DFT results

| Compound | System | Method | Remark | Result |
|---|---|---|---|---|
| bare amorphous InGaZnO4 | O atom (bonded to C, and to Zn of the surface) of intact adsorbed acetic acid, coverage 0.86 per nm² | r²SCAN ΔSCF on r²SCAN+rVV10 geometries | its lab check passed, but had no case like this; one small patch, and a learned potential made the glass; at best metastable, as a reacted form is lower | O 1s BE (vs. E<sub>vac</sub> of the adsorbate-free surface, one-point calibration to experiment) 537.98 eV; binding energy offset of the oxygen 1s photoemission peak from the substrate's own peak 1.94 eV; initial-state term of ΔE<sub>B</sub>(O 1s) relative to the substrate line 0.59 eV; core-hole screening contribution to the O 1s BE shift relative to the substrate signal 1.35 eV |
| low-cristobalite SiO<sub>2</sub> (101) facet terminated by single silanols at 4.9/nm² | surface O atom (bonded to Si, and to Hf of the adsorbate; 0.4 Å below the adsorbate-free surface's top heavy atom) beside the adsorbed product of the step Hf-O-H* + InMe3 → Hf-O-InMe2* + CH4 (earlier: HfCl4 binds at O-H and loses Cl as HCl, then H2O replaces the grafted group's Cl with OH, releasing HCl (three times)), coverage 0.61 per nm² | r²SCAN ΔSCF on r²SCAN+rVV10 geometries | its lab check passed, but had no case like this; the product may have lower forms | O 1s BE (vs. E<sub>vac</sub> of the adsorbate-free surface, one-point calibration to experiment) 537.12 eV; binding energy offset of the oxygen 1s photoemission peak from the substrate's own peak -0.85 eV; initial-state term of ΔE<sub>B</sub>(O 1s) relative to the substrate line -0.30 eV; core-hole screening contribution to the O 1s BE shift relative to the substrate signal -0.55 eV |
| clean α-Al<sub>2</sub>O<sub>3</sub>(0001) slab | surface O atom (bonded to 3 Al, and to Mo of the adsorbate; 0.1 Å below the adsorbate-free surface's top heavy atom; one of 2 alike) beside the adsorbed product of the step MoCl5 → MoCl4* + Cl*, coverage 0.73 per nm² | PBEsol ΔSCF on r²SCAN+rVV10 geometries | its lab check passed, but had no case like this; the product may have lower forms | O 1s BE (vs. E<sub>vac</sub> of the adsorbate-free surface, one-point calibration to experiment) 536.11 eV; binding energy offset of the oxygen 1s photoemission peak from the substrate's own peak 0.65 eV |
| Ir(111), with a quarter layer of O in fcc hollows (2×2) | surface O atom (bonded to H and Ir, and to Si of the adsorbate; 1.0 Å above the adsorbate-free surface's top heavy atom) beside reacted SiHMe3 (split into C3H9Si (on O) and H (on O)), coverage 0.98 per nm² | RPBE ΔSCF on r²SCAN+rVV10 geometries | its lab check passed, but had no case like this; other products may be lower | Fermi-referenced O 1s XPS binding energy calibrated to a single measured peak 532.06 eV |
| bare monoclinic HfO2(-111) | O atom (bonded to C, and to Hf of the surface) of intact adsorbed HCOOH, coverage 0.76 per nm² | r²SCAN ΔSCF on r²SCAN+rVV10 geometries | its lab check passed, but had no case like this; at best metastable, as a reacted form is lower | O 1s BE (vs. E<sub>vac</sub> of the adsorbate-free surface, one-point calibration to experiment) 536.36 eV; binding energy offset of the oxygen 1s photoemission peak from the substrate's own peak 0.88 eV; initial-state term of ΔE<sub>B</sub>(O 1s) relative to the substrate line -0.18 eV; core-hole screening contribution to the O 1s BE shift relative to the substrate signal 1.06 eV |
| clean (110) surface of molybdenum | O atom (bonded to 3 Mo of the surface) of reacted CO2 (split into O (on Mo) and CO (on Mo)), coverage 0.89 per nm² | r²SCAN ΔSCF on r²SCAN+rVV10 geometries | other products may be lower | Fermi-referenced O 1s XPS binding energy calibrated to a single measured peak 530.27 eV |
| gaseous carbonyl sulfide (COS) | O atom (bonded to C), isolated molecule | r²SCAN ΔSCF on r²SCAN+rVV10 geometries | - | O 1s BE (vs. E<sub>vac</sub>, one-point calibration to experiment) 540.43 eV; shift in O 1s core ionisation energy relative to oxygen attached to 2 H in H<sub>2</sub>O gas 0.53 eV; initial-state contribution to the oxygen 1s chemical shift from oxygen with 2 bonded hydrogen neighbours in H<sub>2</sub>O vapour 2.19 eV; screening term in ΔE<sub>B</sub>(O 1s) relative to O bound to 2 H in H<sub>2</sub>O(g) -1.66 eV |